cubic Rh (Fm-3m, #225), osmium impurity atoms dissolved by r²SCAN (remark: this method missed its lab check on differences between solutes) → activation energy for vacancy-mediated diffusion at equilibrium, referenced to the most stable site 4.41 eV
Hf (P63/mmc), dissolved Fe by optB86b-vdW on r2SCAN geometries (remark: the same calculation in r2SCAN missed its lab check on differences between solutes) → activation energy for vacancy-mediated diffusion at equilibrium, referenced to the most stable site 2.93 eV
cubic Al (Fm-3m, #225), bismuth impurity atoms dissolved by optB86b-vdW on r2SCAN geometries (remark: the same calculation in r2SCAN missed its lab check on differences between solutes) → activation energy for vacancy-mediated diffusion at equilibrium, referenced to the most stable site 0.66 eV
cubic Ta (Im-3m, #229), rhodium impurity atoms dissolved by r²SCAN (remark: this method missed its lab check on differences between solutes) → activation energy for vacancy-mediated diffusion at equilibrium, referenced to the most stable site 4.67 eV
Cu (Fm-3m), dissolved Sc by r²SCAN (remark: this method missed its lab check on differences between solutes) → activation energy for vacancy-mediated diffusion at equilibrium, referenced to the most stable site 1.61 eV
cubic Mo (Im-3m, #229), scandium impurity atoms dissolved by PBEsol on r2SCAN geometries (remark: the same calculation in r2SCAN missed its lab check on differences between solutes) → activation energy for vacancy-mediated diffusion at equilibrium, referenced to the most stable site 4.22 eV
cubic W (Im-3m, #229), lanthanum impurity atoms dissolved by optB86b-vdW on r2SCAN geometries (remark: the same calculation in r2SCAN missed its lab check on differences between solutes; may not be converged with the cell's size; this route is in doubt) → activation energy for vacancy-mediated diffusion at equilibrium, referenced to the most stable site 4.53 eV
Os (P63/mmc), dissolved Bi by optB86b-vdW on r2SCAN geometries (remark: the same calculation in r2SCAN missed its lab check on differences between solutes) → activation energy for vacancy-mediated diffusion at equilibrium, referenced to the most stable site 5.46 eV
cubic Ag (Fm-3m, #225), cadmium impurity atoms dissolved by PBEsol on r2SCAN geometries (remark: the same calculation in r2SCAN missed its lab check on differences between solutes) → activation energy for vacancy-mediated diffusion at equilibrium, referenced to the most stable site 1.69 eV
cubic Nb (Im-3m, #229), yttrium impurity atoms dissolved by RPBE on r2SCAN geometries (remark: the same calculation in r2SCAN missed its lab check on differences between solutes) → activation energy for vacancy-mediated diffusion at equilibrium, referenced to the most stable site 2.57 eV